Computed values

When the vanadium molybdenum fluoride VMoF6 in P4/mmm (P4/mmm-ordered, unlike-pair fraction 67%) is calculated with DFT-HSE06, the largest local spin magnetic moment μ_spin is 2.535 Bohr magnetons.
We ran HLE17 on the zirconium molybdenum oxide ZrMo2O8 in C2/m and found that its calculated min. direct gap is 3.127 eV.
When the rubidium lithium platinum fluoride RbLiPtF6 in P312 is calculated with SevenNet-0 (machine-learned potential) (remark: without LO-TO splitting), the highest optical phonon frequency at Γ is 562 1/cm.
We ran MACE-MPA-0 (machine-learned potential) on intermetallic CePt2Zn3 in P6/mmm (remark: without LO-TO splitting) and found that its highest optical phonon frequency at Γ is 217 1/cm.
We ran DFT-PBEsol on the manganese mercury oxide Mn4HgO5 in I4/m (collinear AFM, moments changing sign from one (001) plane to the next) and found that its magnetization M is 0.00 μB/atom.
We ran DFT-HSE06 on Na2AgAuS2 in P-6m2 and found that its lowest zone-center optical phonon frequency (negative if imaginary) is -27.77 1/cm.
We ran DFT-r2SCAN on monoclinic CaGe2O5 ((100)-plane biaxial strain: +2.4%, cell clamped out of plane) and found that its CBM effective mass is 0.33 m0.
When AgScSe2 in P42/m is calculated with DFT-HSE06, the bulk modulus B is 8 GPa.
When the potassium zirconium oxide KZr3O6 in Cm is calculated with DFT-r2SCAN, the E_form is -3.24 eV/atom.
We ran r2SCAN+rVV10 on GeAs2Te4 in R-3m ((0001)-plane biaxial strain: +1%, cell clamped out of plane) and found that its ΔE vs. the undeformed cell is 1.974 meV atom⁻¹ and its average in-plane stress (tensile positive) is 1.142 GPa.
We ran DFT-r2SCAN on stannite-type Cu2ZnGeTe4 (+3.38% [001]/[100] shear strain) and found that its mean distance to the closest neighbouring atom is 2.571 angstrom, its smallest first-neighbour distance of copper is 2.545 angstrom and its longest Cu–neighbour distance in the first coordination sphere is 2.564 angstrom.
We ran DFT-PBEsol on intermetallic VAu4 in I4/m (magnetic ordering: UUD) and found that its mean distance to the closest neighbouring atom is 2.795 angstrom.